Q: What does vdW-DF-cx give for the V_Au^{0} defect in tetragonal MnAu2 [I4/mmm, No. 139] (27-atom simulation cell, Mn-rich chemical potentials) (remark: doubtful: it includes the strain energy of another functional's geometry)?
A: The formation energy is 2.05 eV.

Task: estimate the DFT (PBE) result for the B_i^{0} defect in monoclinic Na3BN2 [P21/c, No. 14] (24-atom simulation cell, with respect to the elemental phases).
Answer: formation energy 2.60 eV

Task: estimate the PET-OMat-S (machine-learned potential) result for a neutral P vacancy in Nb4CoP [P4/mcc] (24-atom cell, from the pure elements).
Answer: formation energy 2.87 eV

Q: What does DFT-LDA give for a neutral N interstitial in GaAl2N3 [P-3m1] (24-atom cell, from the pure elements)?
A: The formation energy is 4.77 eV.

Task: estimate the PET-OMat-S (machine-learned potential) result for the V_Ta^{0} defect (site 2 of 2) in rhombohedral LiAgTa2O6 [R3, No. 146] (40-atom simulation cell, with respect to the elemental phases).
Answer: formation energy 12.95 eV

Q: What does PET-OMat-S (machine-learned potential) give for a neutral Si vacancy (site 1 of 2) in PtPdSi2 [P21/m] (32-atom cell, from the pure elements)?
A: The formation energy is 0.96 eV.

Q: What does DFT-LDA give for the H_i^{0} defect in trigonal ZrReSi [P31m, No. 157] (27-atom simulation cell, with respect to the elemental phases) (remark: doubtful: it includes the strain energy of another functional's geometry)?
A: The formation energy is -0.47 eV.

Task: estimate the DFT (PBEsol) result for the V_O^{0} defect (4-fold site) in α-lithium metaborate (32-atom simulation cell, with respect to the elemental phases).
Answer: formation energy 6.59 eV

Task: estimate the r2SCAN meta-GGA result for a neutral Rb-on-K antisite in ordered K₀.₅Rb₀.₅Au [Fm3̄m] (32-atom simulation cell, with respect to the elemental phases) (remark: doubtful).
Answer: formation energy -0.03 eV

Q: What does MACE-MPA-0 (machine-learned potential) give for the V_Ru^{0} defect in orthorhombic HfRu [Cmmm, No. 65] (-2% biaxial (110) strain, 32-atom supercell, Ru-rich conditions)?
A: The formation energy is 2.36 eV.

Task: estimate the PBE+D3(BJ) result for the Te_W^{0} defect in orthorhombic WMoS2Te2 [Pmn21, No. 31] (24-atom simulation cell, with respect to the elemental phases).
Answer: formation energy 3.51 eV

Q: What does DFT (PBE) give for a neutral Si vacancy in NbSiC2 [P63mc] (32-atom cell, from the pure elements)?
A: The formation energy is 4.03 eV.

Q: What does SevenNet-l3i5 (machine-learned potential) give for the V_Sn^{0} defect in rhombohedral SnGe3SSe3 [R3m, No. 160] (32-atom simulation cell, with respect to the elemental phases)?
A: The formation energy is 0.42 eV.

Task: estimate the PET-OMAD-S (machine-learned potential) result for the V_Be^{0} defect (12-fold site) in monoclinic Be12Ti [C2/m, No. 12] (26-atom simulation cell, Ti-rich chemical potentials).
Answer: formation energy 1.38 eV

Task: estimate the DFT-LDA result for a neutral Se vacancy (site 1 of 3) in Ga4Se3S [Imm2] (32-atom cell, from the pure elements) (remark: doubtful: it includes the strain energy of another functional's geometry).
Answer: formation energy 3.06 eV

Q: What does DFT (PBEsol) give for the P_Sb^{0} defect in orthorhombic Ga3PAsSb [Imm2, No. 44] (30-atom simulation cell, with respect to the elemental phases)?
A: The formation energy is -0.69 eV.